Calculated properties

binary-encounter-Bethe (BEB) theory on G0W0 levels//ωB97X-D3(BJ) gives gaseous WF2Cl3 (name: trichlorodifluorotungsten) (remark: not checked against measurements) an electron-impact TICS at 70 eV of 16.4 Å², an electron-impact TICS at 100 eV of 16.2 Å², an electron-impact TICS at 200 eV of 13.2 Å², an electron-impact TICS at 500 eV of 7.93 Å² and an electron-impact TICS at 1000 eV of 4.86 Å².
binary-encounter-Bethe (BEB) theory on G0W0 levels//ωB97X-D3(BJ) gives gaseous InCp (name: (cyclopentadienyl)indium) (remark: not checked against measurements) an electron-impact TICS at 70 eV of 17.0 Å², an electron-impact TICS at 100 eV of 16.3 Å², an electron-impact TICS at 200 eV of 13.0 Å², an electron-impact TICS at 500 eV of 7.71 Å² and an electron-impact TICS at 1000 eV of 4.71 Å².
binary-encounter-Bethe (BEB) theory on G0W0 levels//ωB97X-D3(BJ) gives gaseous WCl5(AsH3) (name: (arsine)pentachlorotungsten) (remark: not checked against measurements) an electron-impact TICS at 70 eV of 28.0 Å², an electron-impact TICS at 100 eV of 26.6 Å², an electron-impact TICS at 200 eV of 20.3 Å², an electron-impact TICS at 500 eV of 11.5 Å² and an electron-impact TICS at 1000 eV of 6.88 Å².
binary-encounter-Bethe (BEB) theory on G0W0 levels//ωB97X-D3(BJ) gives gaseous Mo(CO)3 (name: tricarbonylmolybdenum) (remark: not checked against measurements) an electron-impact TICS at 70 eV of 16.0 Å², an electron-impact TICS at 100 eV of 15.9 Å², an electron-impact TICS at 200 eV of 13.1 Å², an electron-impact TICS at 500 eV of 7.96 Å² and an electron-impact TICS at 1000 eV of 4.90 Å².
binary-encounter-Bethe (BEB) theory on G0W0 levels//ωB97X-D3(BJ) predicts that gaseous SnMe3I (name: iodotrimethyltin) (remark: not checked against measurements) has an electron-impact TICS at 70 eV of 19.5 Å², an electron-impact TICS at 100 eV of 18.2 Å², an electron-impact TICS at 200 eV of 13.6 Å², an electron-impact TICS at 500 eV of 7.61 Å² and an electron-impact TICS at 1000 eV of 4.53 Å².
binary-encounter-Bethe (BEB) theory on G0W0 levels//ωB97X-D3(BJ) gives gaseous Pt(CO)2(thf) (name: dicarbonyl(tetrahydrofuran)platinum) (remark: not checked against measurements) an electron-impact TICS at 70 eV of 26.1 Å², an electron-impact TICS at 100 eV of 25.8 Å², an electron-impact TICS at 200 eV of 21.1 Å², an electron-impact TICS at 500 eV of 12.7 Å² and an electron-impact TICS at 1000 eV of 7.78 Å².
binary-encounter-Bethe (BEB) theory on G0W0 levels//ωB97X-D3(BJ) predicts that gaseous GaMe2(OMe) (name: methoxodimethylgallium) (remark: not checked against measurements) has an electron-impact TICS at 70 eV of 14.4 Å², an electron-impact TICS at 100 eV of 14.2 Å², an electron-impact TICS at 200 eV of 11.6 Å², an electron-impact TICS at 500 eV of 7.13 Å² and an electron-impact TICS at 1000 eV of 4.44 Å².
binary-encounter-Bethe (BEB) theory on G0W0 levels//ωB97X-D3(BJ) gives gaseous GeMe(OH) (name: hydroxo(methyl)germanium) (remark: not checked against measurements) an electron-impact TICS at 70 eV of 9.01 Å², an electron-impact TICS at 100 eV of 8.67 Å², an electron-impact TICS at 200 eV of 6.79 Å², an electron-impact TICS at 500 eV of 3.94 Å² and an electron-impact TICS at 1000 eV of 2.38 Å².
binary-encounter-Bethe (BEB) theory on G0W0 levels//ωB97X-D3(BJ) predicts that gaseous ZrCl(NH2)3 (name: triamidochlorozirconium) (remark: not checked against measurements) has an electron-impact TICS at 70 eV of 17.1 Å², an electron-impact TICS at 100 eV of 16.6 Å², an electron-impact TICS at 200 eV of 13.1 Å², an electron-impact TICS at 500 eV of 7.69 Å² and an electron-impact TICS at 1000 eV of 4.65 Å².
binary-encounter-Bethe (BEB) theory on G0W0 levels//ωB97X-D3(BJ) gives gaseous MoO2Cl (name: chlorodioxomolybdenum) (remark: not checked against measurements) an electron-impact TICS at 70 eV of 10.5 Å², an electron-impact TICS at 100 eV of 10.5 Å², an electron-impact TICS at 200 eV of 8.74 Å², an electron-impact TICS at 500 eV of 5.32 Å² and an electron-impact TICS at 1000 eV of 3.28 Å².
binary-encounter-Bethe (BEB) theory on G0W0 levels//ωB97X-D3(BJ) gives gaseous PH2(SiMe3) (name: (trimethylsilyl)phosphine) (remark: not checked against measurements) an electron-impact TICS at 70 eV of 18.0 Å², an electron-impact TICS at 100 eV of 17.0 Å², an electron-impact TICS at 200 eV of 12.8 Å², an electron-impact TICS at 500 eV of 7.26 Å² and an electron-impact TICS at 1000 eV of 4.33 Å².
binary-encounter-Bethe (BEB) theory on G0W0 levels//ωB97X-D3(BJ) gives gaseous SeH(NMe2) (name: (dimethylamido)hydridoselenium) (remark: not checked against measurements) an electron-impact TICS at 70 eV of 13.3 Å², an electron-impact TICS at 100 eV of 12.7 Å², an electron-impact TICS at 200 eV of 9.79 Å², an electron-impact TICS at 500 eV of 5.62 Å² and an electron-impact TICS at 1000 eV of 3.38 Å².
binary-encounter-Bethe (BEB) theory on G0W0 levels//ωB97X-D3(BJ) predicts that gaseous Se(tBu)Cl (name: (tert-butyl)chloroselenium) (remark: not checked against measurements) has an electron-impact TICS at 70 eV of 19.6 Å², an electron-impact TICS at 100 eV of 18.7 Å², an electron-impact TICS at 200 eV of 14.4 Å², an electron-impact TICS at 500 eV of 8.20 Å² and an electron-impact TICS at 1000 eV of 4.92 Å².
binary-encounter-Bethe (BEB) theory on G0W0 levels//ωB97X-D3(BJ) gives gaseous GaCl2(NH3) (name: amminedichlorogallium) (remark: not checked against measurements) an electron-impact TICS at 70 eV of 13.5 Å², an electron-impact TICS at 100 eV of 13.0 Å², an electron-impact TICS at 200 eV of 10.3 Å², an electron-impact TICS at 500 eV of 6.22 Å² and an electron-impact TICS at 1000 eV of 3.86 Å².
binary-encounter-Bethe (BEB) theory on G0W0 levels//ωB97X-D3(BJ) predicts that gaseous NiBr (name: nickel monobromide) (remark: not checked against measurements) has an electron-impact TICS at 70 eV of 7.66 Å², an electron-impact TICS at 100 eV of 7.79 Å², an electron-impact TICS at 200 eV of 6.87 Å², an electron-impact TICS at 500 eV of 4.54 Å² and an electron-impact TICS at 1000 eV of 2.91 Å².
binary-encounter-Bethe (BEB) theory on G0W0 levels//ωB97X-D3(BJ) gives gaseous AlF(NH2) (name: amidofluoroaluminium) (remark: not checked against measurements) an electron-impact TICS at 70 eV of 6.77 Å², an electron-impact TICS at 100 eV of 6.67 Å², an electron-impact TICS at 200 eV of 5.44 Å², an electron-impact TICS at 500 eV of 3.28 Å² and an electron-impact TICS at 1000 eV of 2.01 Å².
binary-encounter-Bethe (BEB) theory on G0W0 levels//ωB97X-D3(BJ) predicts that gaseous SiCpH (name: (cyclopentadienyl)hydridosilicon) (remark: not checked against measurements) has an electron-impact TICS at 70 eV of 16.4 Å², an electron-impact TICS at 100 eV of 15.5 Å², an electron-impact TICS at 200 eV of 11.9 Å², an electron-impact TICS at 500 eV of 6.77 Å² and an electron-impact TICS at 1000 eV of 4.06 Å².
binary-encounter-Bethe (BEB) theory on G0W0 levels//ωB97X-D3(BJ) predicts that gaseous C6HF5 (name: pentafluorobenzene) (remark: not checked against measurements) has an electron-impact TICS at 70 eV of 15.0 Å², an electron-impact TICS at 100 eV of 15.7 Å², an electron-impact TICS at 200 eV of 13.9 Å², an electron-impact TICS at 500 eV of 8.94 Å² and an electron-impact TICS at 1000 eV of 5.63 Å².
binary-encounter-Bethe (BEB) theory on G0W0 levels//ωB97X-D3(BJ) predicts that gaseous SiMe(OMe) (name: methoxo(methyl)silicon) (remark: not checked against measurements) has an electron-impact TICS at 70 eV of 11.6 Å², an electron-impact TICS at 100 eV of 11.2 Å², an electron-impact TICS at 200 eV of 8.75 Å², an electron-impact TICS at 500 eV of 5.09 Å² and an electron-impact TICS at 1000 eV of 3.07 Å².
binary-encounter-Bethe (BEB) theory on G0W0 levels//ωB97X-D3(BJ) gives gaseous FeH(CO) (name: carbonylhydridoiron) (remark: not checked against measurements) an electron-impact TICS at 70 eV of 7.61 Å², an electron-impact TICS at 100 eV of 7.71 Å², an electron-impact TICS at 200 eV of 6.71 Å², an electron-impact TICS at 500 eV of 4.35 Å² and an electron-impact TICS at 1000 eV of 2.77 Å².
binary-encounter-Bethe (BEB) theory on G0W0 levels//ωB97X-D3(BJ) predicts that gaseous Ge(hmds)2 (name: bis(bis(trimethylsilyl)amido)germanium) (remark: not checked against measurements) has an electron-impact TICS at 70 eV of 61.3 Å², an electron-impact TICS at 100 eV of 58.5 Å², an electron-impact TICS at 200 eV of 45.0 Å², an electron-impact TICS at 500 eV of 25.7 Å² and an electron-impact TICS at 1000 eV of 15.4 Å².
binary-encounter-Bethe (BEB) theory on G0W0 levels//ωB97X-D3(BJ) predicts that gaseous Se(OH)(OtBu) (name: (tert-butoxo)(hydroxo)selenium) (remark: not checked against measurements) has an electron-impact TICS at 70 eV of 19.4 Å², an electron-impact TICS at 100 eV of 19.0 Å², an electron-impact TICS at 200 eV of 15.2 Å², an electron-impact TICS at 500 eV of 8.94 Å² and an electron-impact TICS at 1000 eV of 5.42 Å².
binary-encounter-Bethe (BEB) theory on G0W0 levels//ωB97X-D3(BJ) gives gaseous YMe3 (name: trimethylyttrium) (remark: not checked against measurements) an electron-impact TICS at 70 eV of 16.4 Å², an electron-impact TICS at 100 eV of 15.5 Å², an electron-impact TICS at 200 eV of 11.9 Å², an electron-impact TICS at 500 eV of 6.78 Å² and an electron-impact TICS at 1000 eV of 4.07 Å².
binary-encounter-Bethe (BEB) theory on G0W0 levels//ωB97X-D3(BJ) predicts that gaseous PO(OH)2 (name: dihydroxooxophosphorus) (remark: not checked against measurements) has an electron-impact TICS at 70 eV of 8.06 Å², an electron-impact TICS at 100 eV of 8.21 Å², an electron-impact TICS at 200 eV of 6.97 Å², an electron-impact TICS at 500 eV of 4.32 Å² and an electron-impact TICS at 1000 eV of 2.67 Å².
binary-encounter-Bethe (BEB) theory on G0W0 levels//ωB97X-D3(BJ) predicts that gaseous SnFI (name: fluoroiodotin) (remark: not checked against measurements) has an electron-impact TICS at 70 eV of 10.4 Å², an electron-impact TICS at 100 eV of 9.78 Å², an electron-impact TICS at 200 eV of 7.42 Å², an electron-impact TICS at 500 eV of 4.23 Å² and an electron-impact TICS at 1000 eV of 2.54 Å².
binary-encounter-Bethe (BEB) theory on G0W0 levels//ωB97X-D3(BJ) gives gaseous Hf(OMe)4 (name: tetramethoxohafnium) (remark: not checked against measurements) an electron-impact TICS at 70 eV of 24.1 Å², an electron-impact TICS at 100 eV of 24.0 Å², an electron-impact TICS at 200 eV of 19.6 Å², an electron-impact TICS at 500 eV of 11.8 Å² and an electron-impact TICS at 1000 eV of 7.24 Å².
binary-encounter-Bethe (BEB) theory on G0W0 levels//ωB97X-D3(BJ) gives gaseous In(iPr)3 (name: triisopropylindium) (remark: not checked against measurements) an electron-impact TICS at 70 eV of 32.6 Å², an electron-impact TICS at 100 eV of 31.5 Å², an electron-impact TICS at 200 eV of 24.8 Å², an electron-impact TICS at 500 eV of 14.6 Å² and an electron-impact TICS at 1000 eV of 8.84 Å².
binary-encounter-Bethe (BEB) theory on G0W0 levels//ωB97X-D3(BJ) gives gaseous SeS (name: selenium monosulfide) (remark: not checked against measurements) an electron-impact TICS at 70 eV of 8.06 Å², an electron-impact TICS at 100 eV of 7.43 Å², an electron-impact TICS at 200 eV of 5.44 Å², an electron-impact TICS at 500 eV of 2.99 Å² and an electron-impact TICS at 1000 eV of 1.77 Å².
binary-encounter-Bethe (BEB) theory on G0W0 levels//ωB97X-D3(BJ) predicts that gaseous AlMe2I (name: iododimethylaluminium) (remark: not checked against measurements) has an electron-impact TICS at 70 eV of 15.1 Å², an electron-impact TICS at 100 eV of 14.1 Å², an electron-impact TICS at 200 eV of 10.4 Å², an electron-impact TICS at 500 eV of 5.82 Å² and an electron-impact TICS at 1000 eV of 3.45 Å².
binary-encounter-Bethe (BEB) theory on G0W0 levels//ωB97X-D3(BJ) predicts that gaseous MoCl4(PMe3)2 (name: tetrachlorobis(trimethylphosphine)molybdenum) (remark: not checked against measurements) has an electron-impact TICS at 70 eV of 48.7 Å², an electron-impact TICS at 100 eV of 46.2 Å², an electron-impact TICS at 200 eV of 35.4 Å², an electron-impact TICS at 500 eV of 20.2 Å² and an electron-impact TICS at 1000 eV of 12.1 Å².
binary-encounter-Bethe (BEB) theory on G0W0 levels//ωB97X-D3(BJ) predicts that gaseous VI4 (name: vanadium tetraiodide) (remark: not checked against measurements) has an electron-impact TICS at 70 eV of 25.1 Å², an electron-impact TICS at 100 eV of 23.2 Å², an electron-impact TICS at 200 eV of 17.1 Å², an electron-impact TICS at 500 eV of 9.52 Å² and an electron-impact TICS at 1000 eV of 5.65 Å².
binary-encounter-Bethe (BEB) theory on G0W0 levels//ωB97X-D3(BJ) gives gaseous WCl2Br2 (name: dibromodichlorotungsten) (remark: not checked against measurements) an electron-impact TICS at 70 eV of 20.4 Å², an electron-impact TICS at 100 eV of 19.2 Å², an electron-impact TICS at 200 eV of 14.7 Å², an electron-impact TICS at 500 eV of 8.33 Å² and an electron-impact TICS at 1000 eV of 4.98 Å².